Bi$_{2}$Sr$_{5}$O$_{2}$ (P4/mmm, No. 123) | r2SCAN's bands fitted to HSE06's (with spin-orbit coupling) | HSE06 band gap of the underlying bands, including spin–orbit coupling 0.63 eV
GaHfCu$_{2}$ (P6$_{3}$/mmc, No. 194), (10$\bar{1}$1) facet | r2SCAN meta-GGA (remark: perhaps lowered by a distortion) | specific surface energy 2.04 J/m2
AlPrO$_{3}$ (R$\bar{3}$c, No. 167) | HSE06 hybrid DFT (remark: 4f levels left out) | calculated smallest valence-to-conduction band separation at the same k-point 5.51 eV
Be2Ge2AsP3 (C2) | r2SCAN+rVV10 | magnetic moment per atom 0.00 μ_B/atom
Mn$_{4}$Dy$_{3}$SrSi$_{4}$ (P4mm, No. 99) | r2SCAN meta-GGA (remark: 4f moments left out) | magnetic moment per atom 0.00 μ_B/atom
In$_{6}$Se$_{3}$S$_{2}$ (P2$_{1}$/m, No. 11) | G0W0 with spin-orbit coupling | calculated band gap 0.93 eV
SnSrO$_{2}$ (Pmmn, No. 59) | r2SCAN+rVV10 | ρ 4.82 g cm⁻³ | energy relative to competing phases 187 meV atom⁻¹ | cohesive energy (E$_{coh}$) 4.97 eV/atom
In$_{2}$CdSe$_{2}$S$_{2}$ (P$\bar{4}$2m, No. 111) | r2SCAN meta-GGA | electronic contribution to the dielectric constant from r2SCAN 6.16
Ca$_{2}$K$_{3}$SbO$_{6}$ (C2/m, No. 12) | r2SCAN0, of the electrons alone, at long wavelengths | birefringence 0.049 | index of refraction 1.705
VPbO$_{3}$ (P4mm, No. 99), (111) facet | r2SCAN meta-GGA (remark: may be polar) | specific surface energy 0.80 J/m2
Y2AgTe (R-3m) | HSE06 hybrid DFT | cell volume per atom 28.1 Å3/atom
SrTa6O16 (Cm) | r2SCANh (remark: without LO-TO splitting) | highest-frequency Γ mode without LO–TO splitting 913 cm^-1
Ti$_{2}$PbO$_{6}$ (Pbcn, No. 60) | HSE06 hybrid DFT | calculated band gap 3.43 eV
Sn$_{3}$CuBa$_{2}$ (Fmmm, No. 69), (110) facet | r2SCAN+rVV10 | electron work function 3.39 eV
V$_{5}$Ba$_{5}$O$_{14}$ (P$\bar{3}$m1, No. 164) | r2SCAN meta-GGA | ρ 5.57 g cm⁻³ | energy relative to competing phases -2 meV atom⁻¹ | cohesive energy (E$_{coh}$) 6.03 eV/atom
Ni$_{2}$LiO$_{4}$ (Imma, No. 74) | r2SCAN+U (remark: without scattering by spins) | lattice thermal conductivity along the a axis at room temperature from the Boltzmann transport equation with r2SCAN+U 23.11 W m-1 K-1 | lattice thermal conductivity along the b axis at room temperature (BTE, r2SCAN+U) 29.14 W m-1 K-1 | κ$_{L}$ along c at room temperature (r2SCAN+U, phonon BTE) 23.03 W m-1 K-1 | largest principal value of the r2SCAN+U BTE lattice thermal conductivity tensor at room temperature 29.14 W m-1 K-1 | r2SCAN+U BTE mean phonon thermal conductivity at room temperature neglecting phonon-isotope scattering 25.82 W m-1 K-1